According to r²SCAN, Ti2ZnN (space group R-3m) has a formation enthalpy of -1.15 eV/atom.
At the GGA-PBEsol level, Ge6SSe4Te (space group P3m1) shows a formation enthalpy of -0.21 eV/atom.
According to optB88-vdW, Pd3Ag2Bi (space group Cmmm) has a formation enthalpy of -0.11 eV/atom.
According to SevenNet-l3i5 (machine-learned potential), Zn3Hg3S5Se (space group P1) has a formation enthalpy of -0.45 eV/atom.
According to r²SCAN, Al3B3P4As2 (space group P3m1) has a formation enthalpy of -0.25 eV/atom.
At the SCAN level, PtPdSi2 (space group P2_1/m) (remark: doubtful: it includes the strain energy of another functional's geometry) shows a formation enthalpy of -0.72 eV/atom.
At the rev-vdW-DF2 level, Mo4S3SeTe4 (space group P3m1) shows a formation enthalpy of -0.54 eV/atom.
According to GGA-PBEsol, HfFeCoSi (space group P4_222) has a formation enthalpy of -0.47 eV/atom.
At the GGA-PBEsol level, GeTa2Se4 (space group C2/m) shows a formation enthalpy of -0.61 eV/atom.
As measured, BaSi2 (Pnma) has a formation enthalpy of -36.6 kcal/mol (298 K). According to PET-OMAD-S (machine-learned potential), trigonal barium disilicide (space group P-3m1) has a formation enthalpy of -0.41 eV/atom.
According to r²SCAN+D3(BJ), PtSn2Ta2S10 (space group P-3m1) has a formation enthalpy of -0.82 eV/atom.
At the PET-OMAD-S (machine-learned potential) level, YHf3N4 (space group P6_3/mmc) shows a formation enthalpy of -1.95 eV/atom.
According to GGA-PBEsol, Ag2Ga3Sn (space group C2/m) has a formation enthalpy of 0.04 eV/atom.
At the GGA-PBEsol level, MgSc3O (space group Cmcm) shows a formation enthalpy of -1.24 eV/atom.
According to GGA-PBEsol, LuTaO4 (space group Cmc21) has a formation enthalpy of -3.22 eV/atom.
At the LDA level, NaAs4N3O6 (space group P6/mmm) shows a formation enthalpy of -1.04 eV/atom.
According to GGA-PBEsol, Nb4Co3Ni3Ga2 (space group Pm) has a formation enthalpy of -0.33 eV/atom.
According to MACE-MPA-0 (machine-learned potential), In6GaAs7 (space group R3) has a formation enthalpy of -0.26 eV/atom.
At the r²SCAN+D3(BJ) level, Al6Te2Se3S (space group P3m1) shows a formation enthalpy of -0.68 eV/atom.
According to GGA-PBEsol, Sc2MnPt9 (space group I4/mmm) (56% unlike-species pairs, I4/mmm ordering) has a formation enthalpy of -0.80 eV/atom.
According to LDA, Sc3NiZn2 (space group P4/mmm) has a formation enthalpy of -0.41 eV/atom.
According to PBE+U, V2In3O9 (space group P21) has a formation enthalpy of -2.10 eV/atom.
At the LDA level, Y5Ti3N8 (space group R-3m) (50% unlike-species pairs, C2/m ordering) (remark: doubtful: it includes the strain energy of another functional's geometry) shows a formation enthalpy of -1.99 eV/atom.
According to optB88-vdW, La2Au6Al (space group P-3m1) has a formation enthalpy of -0.70 eV/atom.
At the r²SCAN level, MnScSb2 (space group P-3m1) shows a formation enthalpy of -0.64 eV/atom.
At the PET-OMat-S (machine-learned potential) level, NiAuZn10 (space group Imm2) shows a formation enthalpy of -0.11 eV/atom.
At the r²SCAN level, Cd4SnTe5 (space group R-3m) shows a formation enthalpy of -0.38 eV/atom.
According to r²SCAN, AuPd4NiSn2 (space group Amm2) (remark: doubtful: it includes the strain energy of another functional's geometry) has a formation enthalpy of -0.31 eV/atom.
According to r²SCAN, Pb4MgS5 (space group I4) has a formation enthalpy of -0.84 eV/atom.
At the r²SCAN level, TiCuB (space group Cmcm) shows a formation enthalpy of -0.63 eV/atom.
At the LDA level, Mg2CdZnS4 (space group P3m1) (remark: doubtful: it includes the strain energy of another functional's geometry) shows a formation enthalpy of -1.13 eV/atom.
According to HSE, KRb5Ag2Br4 (space group C2/m) has a formation enthalpy of -1.21 eV/atom.